Calculated properties

compound  symmetry  theory  in-plane (ab) electron effective mass [m₀]  effective mass of electrons along the crystallographic c axis [m₀]
Ba3MnTi2O9  P-3m1, trigonal  r2SCAN+U  1.5  1.5
ScAlTeO6  P-31c, trigonal  r2SCAN  1.3  1.2